DFT results

crystal; space group; system; theory; remark; result
NbTaLi2O6; C2/m, monoclinic; -; PBEsol; doubtful; directionally averaged hole effective mass (harmonic mean) 1.481 m_e
ZnAl2P2I2; C2; +2% biaxial strain in the (001) plane; PBE; -; "directionally averaged hole effective mass (harmonic mean) 0.793 m_e; E_strain 5.187 meV atom⁻¹; mean in-plane stress (negative in compression) 1.463 GPa"
Al3PAs2; Imm2, orthorhombic; -; LDA; -; "directionally averaged hole effective mass (harmonic mean) 0.274 m_e; VRH shear modulus G 44.94 GPa; Hill-averaged Young's modulus 113.3 GPa; νH 0.261; hardness (Vickers, empirical estimate) 6.786 GPa"
moschelite (HgI); I4/mmm; at 2 GPa; LDA (VWN); -; directionally averaged hole effective mass (harmonic mean) 0.378 m_e